DFT results

- SnSiO₄ (P2₁/c): GGA-PBEsol density 5.923 g/cm³, mean distance to the nearest neighbour 1.822 Å, lattice constant a 5.278 Å, lattice constant b 4.551 Å, lattice constant c 5.288 Å, β of the conventional cell 111.5 °
- B6P4SbAs (C222): GGA-PBEsol density 4.156 g/cm³, mean distance to the nearest neighbour 2.001 Å, lattice constant a 4.677 Å, lattice constant b 14.08 Å, lattice constant c 4.677 Å, mean distance from As to its 4 nearest neighbours 2.054 Å
- Sn₂Ge₄Te₃Se₃ (Cm): GGA-PBEsol density 6.124 g/cm³, mean distance to the nearest neighbour 2.726 Å, lattice constant a 7.122 Å, lattice constant b 12.56 Å, lattice constant c 7.396 Å, β of the conventional cell 109.8 °
- Ti₂CTeSe (Cmcm): rev-vdW-DF2 density 4.916 g/cm³, mean distance to the nearest neighbour 2.337 Å, lattice constant a 5.817 Å, lattice constant b 12.50 Å, lattice constant c 5.839 Å, mean distance from Te to its 4 nearest neighbours 2.857 Å
- Pb4Sn2S4TeSe (C2): GGA-PBEsol density 7.272 g/cm³, mean distance to the nearest neighbour 2.911 Å, lattice constant a 7.323 Å, lattice constant b 12.69 Å, lattice constant c 7.327 Å, β of the conventional cell 110.0 °
- PbGeBi₂Te₅ (P1): GGA-PBEsol density 7.470 g/cm³, mean distance to the nearest neighbour 2.950 Å, lattice constant a 7.545 Å, lattice constant b 7.625 Å, lattice constant c 11.59 Å, mean distance from Pb to its 6 nearest neighbours 3.181 Å
- ScIn₂AlGa₂N₆ (Cm): GGA-PBE density 5.429 g/cm³, mean distance to the nearest neighbour 2.004 Å, lattice constant a 12.31 Å, lattice constant b 3.360 Å, lattice constant c 8.021 Å, β of the conventional cell 104.5 °
- Zr2TiGeO8 (Pmmm): GGA-PBE density 5.104 g/cm³, mean distance to the nearest neighbour 1.986 Å, lattice constant a 3.112 Å, lattice constant b 6.656 Å, lattice constant c 6.768 Å, mean distance from Zr to its 6 nearest neighbours 2.098 Å
- Pb₄Ga₂NbVO₁₂ (I4/mmm): GGA-PBEsol density 8.993 g/cm³, mean distance to the nearest neighbour 2.066 Å, lattice constant a 5.528 Å, lattice constant c 15.76 Å, mean distance from Nb to its 6 nearest neighbours 1.985 Å, mean distance from V to its 6 nearest neighbours 1.888 Å
- Hf2TiZrO8 (P-42m): r²SCAN density 8.063 g/cm³, mean distance to the nearest neighbour 1.992 Å, lattice constant a 5.039 Å, lattice constant c 5.062 Å, mean distance from Hf to its 4 nearest neighbours 2.079 Å, mean distance from Ti to its 4 nearest neighbours 1.862 Å
- ZrTaNbGa₉ (Cm): GGA-PBEsol density 8.610 g/cm³, mean distance to the nearest neighbour 2.680 Å, lattice constant a 13.91 Å, lattice constant b 5.386 Å, lattice constant c 5.156 Å, β of the conventional cell 97.81 °
- Mg3ZnTe4 (P63mc): GGA-PBE density 4.051 g/cm³, mean distance to the nearest neighbour 2.732 Å, lattice constant a 9.093 Å, lattice constant c 7.428 Å, mean distance from Mg to its 4 nearest neighbours 2.816 Å, mean distance from Zn to its 4 nearest neighbours 2.695 Å
- α-cristobalite germania: GGA-PBEsol density 3.899 g/cm³, mean distance to the nearest neighbour 1.753 Å, lattice constant a 4.981 Å, mean distance from Ge to its 4 nearest neighbours 1.754 Å [lab value: a = 4.99, c = 7.06 Å (α-cristobalite type); GeO2 (α): density = 6.239 g/cm³]
- CdZnGeO₄ (Pmma): GGA-PBE density 6.138 g/cm³, mean distance to the nearest neighbour 1.976 Å, lattice constant a 6.116 Å, lattice constant b 3.139 Å, lattice constant c 8.862 Å, mean distance from Ge to its 6 nearest neighbours 1.990 Å
- Hf₄ZrNbC₂N₄ (Amm2): GGA-PBEsol density 11.72 g/cm³, mean distance to the nearest neighbour 2.241 Å, lattice constant a 4.515 Å, lattice constant b 4.513 Å, lattice constant c 13.61 Å, mean distance from Zr to its 6 nearest neighbours 2.265 Å
- InGa₂Al₃P₆ (P31m): GGA-PBE density 3.327 g/cm³, mean distance to the nearest neighbour 2.397 Å, lattice constant a 6.816 Å, lattice constant c 6.463 Å, mean distance from Ga to its 4 nearest neighbours 2.376 Å, mean distance from In to its 4 nearest neighbours 2.557 Å
- Ti₂S₂TeSe (Pm): PBE+D3(BJ) density 4.907 g/cm³, mean distance to the nearest neighbour 2.481 Å, mean distance from Se to its 3 nearest neighbours 2.563 Å, mean distance from Te to its 3 nearest neighbours 2.776 Å
- NaLiO (Pnma): GGA-PBEsol density 2.563 g/cm³, mean distance to the nearest neighbour 2.119 Å, lattice constant a 5.726 Å, lattice constant b 3.348 Å, lattice constant c 6.211 Å, mean distance from Na to its 18 nearest neighbours 2.710 Å
- Sc₂InGaO₆ (R3): GGA-PBEsol density 5.428 g/cm³, mean distance to the nearest neighbour 2.014 Å, lattice constant a 5.264 Å, lattice constant c 14.17 Å, mean distance from In to its 6 nearest neighbours 2.197 Å, mean distance from Ga to its 6 nearest neighbours 2.021 Å
- SnGe3HfSiN8 (Pm): GGA-PBE density 5.666 g/cm³, mean distance to the nearest neighbour 1.862 Å, lattice constant a 8.168 Å, lattice constant b 3.192 Å, lattice constant c 8.410 Å, β of the conventional cell 118.9 °
- TaVSb₂O₁₀ (Cm): DFT-LDA density 5.805 g/cm³, mean distance to the nearest neighbour 1.857 Å, lattice constant a 7.611 Å, lattice constant b 7.493 Å, lattice constant c 6.644 Å, β of the conventional cell 106.4 °
- Sn₂GeN₄ (P2₁/m): GGA-PBEsol density 5.728 g/cm³, mean distance to the nearest neighbour 1.923 Å, lattice constant a 8.523 Å, lattice constant b 3.310 Å, lattice constant c 8.609 Å, β of the conventional cell 119.1 °
- Zn₄Te₃Se (P4̄3m): GGA-PBE density 5.360 g/cm³, mean distance to the nearest neighbour 2.584 Å, lattice constant a 6.074 Å, mean distance from Se to its 4 nearest neighbours 2.536 Å, mean distance from Te to its 4 nearest neighbours 2.663 Å
- In₂Ga₆As₆BiP (Imm2): GGA-PBEsol density 5.612 g/cm³, mean distance to the nearest neighbour 2.474 Å, lattice constant a 8.235 Å, lattice constant b 8.238 Å, lattice constant c 11.67 Å, mean distance from Bi to its 4 nearest neighbours 2.654 Å
- Ge₂SnN₄ (Pm): GGA-PBEsol density 5.557 g/cm³, mean distance to the nearest neighbour 1.875 Å, lattice constant a 8.231 Å, lattice constant b 3.197 Å, lattice constant c 8.266 Å, β of the conventional cell 118.4 °
- TiFe₃N (Pm3̄m): GGA-PBEsol density 7.503 g/cm³, mean distance to the nearest neighbour 2.005 Å, mean distance from Ti to its 12 nearest neighbours 2.618 Å
- Ta₆HgSn (Pm3̄): GGA-PBE density 15.55 g/cm³, mean distance to the nearest neighbour 2.731 Å, lattice constant a 5.313 Å, mean distance from Ta to its 14 nearest neighbours 3.087 Å
- Hf₆Al₂CN (C2/m): GGA-PBEsol density 11.47 g/cm³, mean distance to the nearest neighbour 2.364 Å, lattice constant a 11.32 Å, lattice constant b 3.307 Å, lattice constant c 8.899 Å, β of the conventional cell 90.17 °
- Hf₂ZrS₃ (R32): GGA-PBE density 8.654 g/cm³, mean distance to the nearest neighbour 2.614 Å, lattice constant a 5.911 Å, lattice constant c 10.36 Å, mean distance from Hf to its 6 nearest neighbours 2.616 Å, mean distance from Zr to its 6 nearest neighbours 2.626 Å
- Mg2HfTiO6 (R3m): GGA-PBE density 4.715 g/cm³, mean distance to the nearest neighbour 1.939 Å, lattice constant a 5.580 Å, lattice constant c 14.53 Å, mean distance from Mg to its 3 nearest neighbours 2.021 Å
- Sc₅AlIn₂N₈ (P2): GGA-PBEsol density 5.495 g/cm³, mean distance to the nearest neighbour 2.177 Å, lattice constant a 5.491 Å, lattice constant b 6.305 Å, lattice constant c 5.493 Å, β of the conventional cell 109.4 °
- Hf₄C₃N (Pm3̄m): DFT-LDA density 13.46 g/cm³, mean distance to the nearest neighbour 2.275 Å, lattice constant a 4.551 Å, mean distance from C to its 6 nearest neighbours 2.275 Å, mean distance from N to its 6 nearest neighbours 2.275 Å